Simulation summary

SiI3CH3* fragmentation step giving CH3* + SiI3* on an Cu(111) slab; RPBE//rev-vdW-DF2 (remark: not checked against measurements); ΔE_rxn (species adsorbed separately) 0.22 eV
clean (111) surface of iridium, reaction BuSH → SBu* + H* (by S-H scission; BuSH = butanethiol), surface cell area 1.02 nm²; r2SCAN+rVV10 (remark: not checked against measurements); ΔE_rxn (separated reactants → adsorbed products) -2.78 eV
the reaction Co(Me-amd)2* + H* → Co(Me-amd)* + HMe-amd* on Co/Si-terminated CoSi(100), HMe-amd: N,N'-dimethylacetamidine, Me-amd: N,N'-dimethylacetamidinate; RPBE//rev-vdW-DF2 (remark: this method puts whole depositions too far uphill); ΔE_rxn (species adsorbed separately) 0.38 eV
decomposition step of surface-bound cyclic C(CO)CHCHCHCH to cyclic C(C)CHCHCHCH plus adsorbed O on Rh(211); rev-vdW-DF2 (remark: not checked against measurements); ΔE_rxn (species adsorbed separately) -0.15 eV
reaction Mo(CH3)Cl3* + H* → MoCl3* + CH4* on the Mo(110) surface; RPBE//rev-vdW-DF2 (remark: this method puts whole depositions too far uphill; a bond is so stretched that an adsorbate may be little more than its pieces); ΔE_rxn (species adsorbed separately) 0.45 eV
otherwise H-terminated Si(110), reaction F* + H* → HF(g) (recombinative desorption) at two bonded surface atoms (Si-F and Si-H), 1.25 nm² supercell; rev-vdW-DF2//r2SCAN+rVV10 (remark: not checked against measurements); reaction energy to the separated products 3.01 eV; reaction energy with products still adsorbed 2.78 eV; desorption energy of the gas-phase product 0.23 eV
hydroxylated rutile SnO2(110), with 4.7 terminal OH and 4.7 bridging OH per nm², reaction O-H* + SiMe3(NMe2) → O-SiMe3* + HNMe2 (SiMe3(NMe2) = (dimethylamino)trimethylsilane), surface cell area 1.29 nm²; rev-vdW-DF2//r2SCAN+rVV10 (remark: not checked against measurements; sensitive to the slab's thickness); ΔE_rxn (separated reactants → adsorbed products) -0.72 eV; ΔE_rxn (separated reactants → separated products) -0.22 eV; annealed-surface reaction energy, separated reactants to separated products -0.69 eV; E_des of the gaseous product 0.49 eV
native oxide of molybdenum, modeled as amorphous MoO3 with 4.1 OH per nm², reaction O-H* + MoO2Cl2 → O-MoO2Cl* + HCl at a full inhibitor layer of 3-hexyne (bound by hexyne + H* → C6H11*; 2.7 per nm²), less one molecule per cell,, surface cell area 1.46 nm²; optB88-vdW//r2SCAN+rVV10 (remark: not checked against measurements; one patch of a glass that a learned potential made); ΔE_rxn (separated reactants → separated products) 0.27 eV
fluorinated α-Al2O3(0001), with 15.3 F per nm², ligand transfer F* + AlCl(CH3)2 → CH3* + AlFCl(CH3), which hands CH3 to a top Al atom (originally bonded to 3 O and 3 F), 1.37 nm² cell; RPBE//r2SCAN+rVV10 (remark: not checked against measurements; a surface atom is also pulled from its site); reaction energy from the separated reactants to the adsorbed products, before desorption 0.77 eV
Ag(111) with 3.5 Cl per nm² on its terrace, etch step *AgCl + *Cl → AgCl2(g) (the Ag is an adatom, and takes Cl from the terrace), 1.15 nm² cell; RPBE//r2SCAN+rVV10 (remark: not checked against measurements; the open-shell product is less sure); reaction energy to the separated products 1.62 eV; E_des (from the most stable adsorbed form found) 1.96 eV
amorphous HfO2 with an areal OH density of 6.7 groups/nm², reaction O-H* + O-Hf(NEtMe)3* → (O)2Hf(NEtMe)2* + HNEtMe (later ligand exchange; following O-H* + Hf(NEtMe)4 → O-Hf(NEtMe)3* + HNEtMe; the grafted Hf is bonded to two O and one OH of the surface), 1.19 nm² supercell; rev-vdW-DF2//r2SCAN+rVV10 (remark: not checked against measurements; one patch of a glass that a learned potential made); energy change of reaction to the separated products at the most favorable site identified 0.43 eV; reaction energy with products still adsorbed -0.24 eV
the reaction WOF4* + AlH2* → WOF3* + AlH2F* on W(110); r2SCAN+rVV10//rev-vdW-DF2 (remark: this method puts whole depositions too far uphill); ΔE_rxn (species adsorbed separately) -1.84 eV